Computed values

crystal & symmetry & system & functional & remark & result \\
\hline
C3 Ca1 Mg1 & Pmn2$_1$, no. 31 & - & PET-MAD-S 1.6 (machine-learned potential) & - & K$_0$ 79 GPa \\
MgSO4 & Pmn21 & neutral O vacancy (site 3 of 3), 24-atom cell & HSE & - & calculated widest gap in the density of states around E$_F$ 6.455 eV; calculated HOMO-LUMO gap 6.455 eV \\
Sn2Se3 & P-3m1 & sheet, 2 layers & rVV10 & - & work function φ 5.31 eV \\
Sb3 Sc10 Sn3 & P$\bar{6}$2m, no. 189 & neutral Sb-site vacancy (V$_{Sb}$), 32-atom cell, μ$_i$ = μ$_i$(pure element) & r2SCAN+SOC & doubtful: it includes the strain energy of another functional's geometry & energy of formation 4.17 eV \\
Ca2 I6 Pb1 & P$\bar{3}$1m, no. 162 & neutral I self-interstitial (I$_{i}$), 27-atom cell, μ$_i$ = μ$_i$(pure element) & DFT-LDA & doubtful: it includes the strain energy of another functional's geometry & energy of formation 0.62 eV \\
Ag8Cu & - & (100) film, about 9 Å thick ({731} on the underlying cubic axes) & WC & - & work function φ 4.08 eV \\
Au3 Ni3 Te8 & R$\bar{3}$m, no. 166 & Cu-on-Au substitution (Cu$_{Au}$) (6-fold site), 1-in-6 replacement & HSE & - & N(E) within ~0.4 eV of E$_F$ 0.505 states/eV per atom \\
MgYPt2 & Fm-3m & - & r2SCAN+SOC & - & formation energy -1.02 eV atom⁻¹ \\
Al2 As3 B1 & Imm2, no. 44 & (100)-oriented surface, thickness t = 11.2 Å & DFT-LDA & - & conduction band minimum below the vacuum level 4.40 eV \\
Mg2PN3 & Cmc21 & Pd substituting for Mg, 1 in 12 & DFT-LDA & - & calculated HOMO-LUMO gap 1.182 eV \\
AcOH & F-43m & (110) surface, 4.1 Å film & HSE & - & film thickness (nucleus to nucleus) 2.541 Å; minimum nearest-neighbour distance 2.310 Å \\
ZrI2 & - & neutral I vacancy (site 2 of 2) in a sheet, 36-atom cell & r²SCAN & - & conduction band minimum below the vacuum level 3.68 eV \\